lone Sb ad-atom on Os(0001) by r2SCAN+rVV10 -> d$_{min}$(adatom–Os) at the saddle point of the lowest-energy hopping path 2.61 Å, height above the topmost atom of the clean surface at the saddle point of the lowest-barrier hop 2.20 Å, q$_{Bader}$(TS), lowest-barrier hop 0.30 e, abs(μ$_{spin}$) on the adatom (Hirshfeld, easiest-hop saddle) 0.00 Bohr magnetons